rVV10 predicts that Ta substituting for Ag in delafossite AgInO2 (space group R-3m) (1 in 7) has a total spin magnetic moment of the cell of 1.979 Bohr magnetons and a maximum local spin moment of 1.041 Bohr magnetons. GGA-PBEsol gives a Mg_{Ag} center (5-fold site) in triclinic silver chromium oxide (Ag2Cr2O7) (space group P-1, No. 2) (1 in 8) a substitution energy of -4.39 eV. r²SCAN+rVV10 gives Cr substituting for Ti (6-fold site) in Ti4Cu2O (space group Fd-3m) (1 in 16) a substitution energy of 1.27 eV. GGA-PBEsol predicts that a (11-20) film of Mg2LaZn2Sn2 (about 9 Å thick (on the ordered crystal's own axes), with Cd for the outermost Mg) (remark: doubtful: the cells may differ in a second way, such as a distortion that only some of them made, so their differences needn't come from the stated change) has a workfunction of 4.11 eV. r²SCAN gives orthorhombic intermetallic Ru5Pt3 (space group Cmm2, No. 35) an electronic density of states near the Fermi level (within about 0.4 eV) of 1.170 states/eV per atom. DFT-LDA gives a V_{Ga}[0] center (site 6 of 6) in triclinic Ga6P2AsSb3 (space group P1, No. 1) (24-atom cell, from the pure elements) (remark: doubtful: it includes the strain energy of another functional's geometry) an energy of formation of 2.30 eV. rev-vdW-DF2 predicts that monoclinic Sn2SiGeO6 (space group C2/m, No. 12) has a ΔE_f of -1.78 eV/atom. DFT-LDA gives a B_{Ge} center (site 2 of 3) in trigonal Ge3Zr2TiO9 (space group P3, No. 143) (1 in 9) (remark: doubtful: it includes the strain energy of another functional's geometry) a substitution energy of 0.82 eV.